polar orthorhombic HfO2 with both Sn substitution (6.25% of cation sites) and uncompensated O-site vacancies (1.56% of O sites), stress-free, Hf30Sn2O63 SQS supercell, one configuration
functional: r2SCAN
remark: not checked against measurements
Hill bulk modulus: 198 GPa
Hill shear modulus: 109 GPa

polar orthorhombic (Pca21) HfO2 with Er on 6.25% of the cation sites and compensating vacancies on 1.56% of the O sites, stress-free, one quasi-random Hf30Er2O63 cell
functional: LDA
remark: not checked against measurements
Hill bulk modulus: 231 GPa
Hill shear modulus: 110 GPa

monoclinic (P21/c) ZrO2 with N on 3.12% of the anion sites and H on 3.12% of the anion sites, unstrained Zr32O60N2H2 supercell
functional: r2SCAN+rVV10
remark: not checked against measurements
Hill bulk modulus: 194 GPa
Hill shear modulus: 93 GPa

Pca2₁ ZrO2 with 9.38% Pb on cation sites, compensated by vacancies on 4.69% of O sites, stress-free, Zr29Pb3O61 SQS supercell, one configuration
functional: r2SCAN+rVV10
remark: not checked against measurements
Hill bulk modulus: 160 GPa
Hill shear modulus: 85 GPa

Gd- and Ta-codoped o-ZrO2 (Pca2₁), Gd at 6.25% and Ta at 6.25% of the cation sublattice, stress-free, Zr28Gd2Ta2O64 SQS supercell, one configuration
functional: HSE06
remark: not checked against measurements
Hill bulk modulus: 200 GPa
Hill shear modulus: 104 GPa

polar orthorhombic (Pca21) Hf0.5Zr0.5O2 with Al on 6.25% of the cation sites and Ta on 6.25% of the cation sites, stress-free, one quasi-random Hf14Zr14Al2Ta2O64 cell
functional: LDA
remark: not checked against measurements
Hill bulk modulus: 219 GPa
Hill shear modulus: 108 GPa

Pca2₁ ZrO2 with 3.12% Mg on cation sites, compensated by vacancies on 1.56% of O sites, stress-free, Zr31MgO63 SQS supercell, one configuration
functional: r2SCAN
remark: not checked against measurements
Hill bulk modulus: 197 GPa
Hill shear modulus: 99 GPa

Sr-doped ferroelectric ZrO2 (Pca21, 6.25% cation substitution, 3.12% of O sites vacant for charge compensation) with dopants filling adjacent (001) cation planes one after another, unstrained Zr30Sr2O62 supercell
functional: LDA
remark: not checked against measurements
Hill bulk modulus: 216 GPa
Hill shear modulus: 90 GPa

Gd- and Ta-codoped o-ZrO2 (Pca2₁), Gd at 12.5% and Ta at 12.5% of the cation sublattice, stress-free, Zr24Gd4Ta4O64 SQS supercell, one configuration
functional: PBEsol
remark: not checked against measurements; uncertain, as one strain is very soft
Hill bulk modulus: 190 GPa
Hill shear modulus: 95 GPa

polar orthorhombic (Pca21) ZrO2 with Se on 6.25% of the anion sites, stress-free, Zr32O60Se4 cell
functional: LDA
remark: not checked against measurements
Hill bulk modulus: 198 GPa
Hill shear modulus: 86 GPa

Pca2₁ HfO2 with 18.8% In on cation sites, compensated by vacancies on 4.69% of O sites, stress-free, Hf26In6O61 SQS supercell, one configuration
functional: r2SCAN
remark: not checked against measurements; the polar phase is strongly distorted
Hill bulk modulus: 199 GPa
Hill shear modulus: 85 GPa

Y- and Nb-codoped o-Hf0.5Zr0.5O2 (Pca2₁), Y at 12.5% and Nb at 12.5% of the cation sublattice, stress-free, Hf12Zr12Y4Nb4O64 SQS supercell, one configuration
functional: LDA
remark: not checked against measurements
Hill bulk modulus: 215 GPa
Hill shear modulus: 107 GPa